Computed values

Within r2SCAN0, RbTaF6 [Fm-3m] is found to have a calculated energy band gap of 9.9 eV.
Within DFT-LDA, Sc2Se3 [R-3c, rhombohedral] is found to have a lowest Γ-point phonon frequency excluding acoustic modes (imaginary reported as negative) of 72.64 cm⁻¹.
Within MACE-MPA-0 (machine-learned potential), NbAlO4 [F-43m, cubic] is found to have a shear modulus (VRH average) of 17.30 GPa, an E_Hill of 48.46 GPa, an elastic stiffness coefficient c11 of 96.06 GPa, an elastic stiffness coefficient c12 of 73.58 GPa, an elastic stiffness coefficient c44 of 23.10 GPa and a Poisson's ratio (Voigt–Reuss–Hill average) of 0.400.
Ag3Si [Cmmm, orthorhombic] was studied in MACE-MPA-0 (machine-learned potential), where its B0 equals 82 GPa.
ordered In0.25Ga0.5Al0.25Sb0.25P0.75 [Pm, monoclinic] was studied in HSE, where its calculated energy band gap equals 1.1 eV.
Cr2La2O3S2 [I4/mmm, tetragonal] was studied in r²SCAN (remark: not the ground state), where its unit-cell edge length a equals 4.068 Å, its lattice parameter c equals 17.99 Å, its mass density equals 5.509 g/cc and its average nearest-neighbor distance equals 2.322 Å.
Within GGA-PBEsol, TaRu2Ti [Fm-3m] is found to have a B0 of 255 GPa.
ZnCoHf [Cmcm, orthorhombic] (+1.5% uniaxial deformation along [100], cell otherwise fixed) was studied in rMS-RPBEl, where its calculated energy band gap equals 0.0 eV.
Within HSE, RhAl [Cmmm, orthorhombic] is found to have an average DOS within approximately ±0.4 eV of the Fermi level of 0.215 states/eV per atom.
LiLaSTe [R-3m, rhombohedral] was studied in DFT-LDA, where its heat of formation equals -1.7 eV atom⁻¹.
LaIrSiN [P4/nmm] was studied in DFT-LDA, where its average DOS within approximately ±0.2 eV of the Fermi level equals 0.340 states/eV per atom.
Within HSE, ZnNbSc2 [P4/mmm, tetragonal] (ε_biax = -3.6% in the (100) plane, all other strains zero) is found to have a lowest Γ-point phonon frequency excluding acoustic modes (imaginary reported as negative) of 142.1 cm⁻¹.
Within mBEEF, Li3SeH [Pm-3m, cubic] is found to have a calculated energy band gap of 4.5 eV.
Pt3Ni2Au [P4/mmm] (at 2.5 GPa) was studied in EAM (force field), where its V/N equals 14 Å3/atom.
CdZn3W4S16 [P2] was studied in GGA-PBEsol (remark: without LO-TO splitting), where its highest-frequency Γ mode without LO–TO splitting equals 450 cm⁻¹.
Ga2NiCo [P4/mmm, tetragonal] was studied in SevenNet-0 (machine-learned potential), where its lowest Γ-point phonon frequency excluding acoustic modes (imaginary reported as negative) equals 61.93 cm⁻¹.
Within r2SCAN+rVV10+SOC, SnInSb [F-43m, cubic] is found to have a calculated energy band gap of 0.0 eV.
Within DD-RSH-CAM, Zn2SrF6 [P-31m, trigonal] (+2% uniaxial deformation along [1-100], cell otherwise fixed) is found to have a calculated energy band gap of 11.6 eV.
Pt3LuB [P4mm, tetragonal] was studied in BEEF-vdW, where its V/N equals 16 Å3/atom.
AgSrSi3 [I4mm, tetragonal] ((110) biaxial strain, ε = +1.2%) was studied in PBEsol+D3(BJ), where its V/N equals 19 Å3/atom.
Within GGA-PBEsol, ZnMn4Hf [F-43m, cubic] is found to have a B0 of 222 GPa.
Within HSE, HfSi [Fm-3m] is found to have a calculated energy band gap of 0.0 eV.
Within PET-OMAD-S (machine-learned potential), Y3MgN [Pm-3m, cubic] ((001) biaxial strain, ε = -3%) is found to have a lowest Γ-point phonon frequency excluding acoustic modes (imaginary reported as negative) of 119.6 cm⁻¹.
Within HSE, RhNbGe [F-43m, cubic] (+1.5% uniaxial deformation along [110], cell otherwise fixed) is found to have a calculated Eg (direct) of 1.675 eV.